First-principles data

Q: What does DFT (LDA) give for Mg4TiSnO8 (space group P-1)?
A: The calculated E_g (direct) is 2.499 eV.

Task: estimate the HSE12s result for Sc2Bi4O9 (space group C2/m).
Answer: calculated E_g (direct) 2.249 eV

Task: estimate the hybrid DFT (HSE06) result for GaPbIO6 (space group P312).
Answer: calculated E_g (direct) 3.706 eV and direction-averaged hole mass m_h (harmonic mean) 0.603 m0

Q: What does PBE0-1/3 give for Ba2PbTe3 (space group P-3m1) (under biaxial strain of -2% in the (0001) plane)?
A: The calculated E_g (direct) is 3.533 eV.